{"formula": "Au2 Cu1 Sc3", "sg": "No. 164", "xc": "DFT-HSE06", "volume per atom [Å³ per atom]": 19}
{"formula": "Cu2 Ga1 S4 V1", "sg": "No. 82", "xc": "MACE-MPA-0 (machine-learned potential)", "enthalpy of formation [eV atom⁻¹]": -0.6}
{"formula": "Al4 Ba1 Se4 Sr1 Te4", "sg": "No. 21", "xc": "DFT-PBEsol", "enthalpy of formation [eV atom⁻¹]": -1.0}
{"formula": "Pd8Sn3Pb", "sg": "Pm", "case": "-1% uniaxial strain along [100]", "xc": "PET-OMat-S (machine-learned potential)", "volume per atom [Å³ per atom]": 18}
{"formula": "Al5 P1 Sb4", "sg": "No. 82", "xc": "DFT-PBEsol", "enthalpy of formation [eV atom⁻¹]": -0.2}
{"formula": "HfPtGe", "sg": "Pnma", "xc": "DFT-PBEsol", "incompressibility [GPa]": 193}
{"formula": "C2H2Cl4", "sg": "No. 14", "case": "at 0.5 GPa", "xc": "PBEsol+D3(BJ)", "theoretical bandgap energy [eV]": 5.1}
{"formula": "TiAgCuAl", "sg": "F-43m", "case": "on the lattice of ScAgCuAl", "xc": "DFT-r2SCAN", "electronic DOS in a window of about ±0.2 eV centered on the Fermi energy [states/eV per atom]": 0.491, "mean Fermi velocity ⟨v_F⟩ [10⁵ m/s]": 4.460, "Voigt–Reuss–Hill shear modulus [GPa]": 30.41, "VRH Young's modulus [GPa]": 82.24, "stiffness matrix element C11 [GPa]": 106.0, "stiffness matrix element C12 [GPa]": 86.26}